Q: What does HSE06 hybrid DFT give for LaHfRh2 (P4/mmm)?
A: The second-order elastic constant C<sub>13</sub> is 106.7 GPa, the second-order elastic constant C<sub>33</sub> is 193.2 GPa, the second-order elastic constant C<sub>44</sub> is 19.61 GPa, the Poisson's ratio from the Hill-averaged bulk and shear moduli is 0.402, the speed of sound (longitudinal, polycrystalline) is 3.868 km s⁻¹ and the transverse sound velocity v<sub>t</sub> of the polycrystalline aggregate is 1.566 km s⁻¹.

Q: What does DFT (PBEsol) give for intermetallic CrCo<sub>8</sub> (I4/mmm) (remark: doubtful)?
A: The second-order elastic constant C<sub>13</sub> is 182.9 GPa, the second-order elastic constant C<sub>33</sub> is 327.8 GPa, the second-order elastic constant C<sub>44</sub> is 185.6 GPa, the largest atomic spin magnetic moment is 1.616 μ_B, the Poisson's ratio from the Hill-averaged bulk and shear moduli is 0.266 and the speed of sound (longitudinal, polycrystalline) is 6.535 km s⁻¹.

Task: estimate the optB88-vdW result for Sr<sub>4</sub>As<sub>2</sub>HBr (R-3m).
Answer: second-order elastic constant C<sub>13</sub> 18.23 GPa, second-order elastic constant C<sub>33</sub> 25.55 GPa, second-order elastic constant C<sub>44</sub> 20.82 GPa, Poisson's ratio from the Hill-averaged bulk and shear moduli 0.251, speed of sound (longitudinal, polycrystalline) 3.458 km s⁻¹ and transverse sound velocity v<sub>t</sub> of the polycrystalline aggregate 1.993 km s⁻¹

Task: estimate the DFT (PBEsol) result for Cs<sub>3</sub>Rb<sub>2</sub>AgSb<sub>2</sub> (cesium rubidium silver antimonide) (R-3m).
Answer: second-order elastic constant C<sub>13</sub> 4.20 GPa, second-order elastic constant C<sub>33</sub> 36.05 GPa, second-order elastic constant C<sub>44</sub> 3.86 GPa, Poisson's ratio from the Hill-averaged bulk and shear moduli 0.299, speed of sound (longitudinal, polycrystalline) 2.276 km s⁻¹ and transverse sound velocity v<sub>t</sub> of the polycrystalline aggregate 1.218 km s⁻¹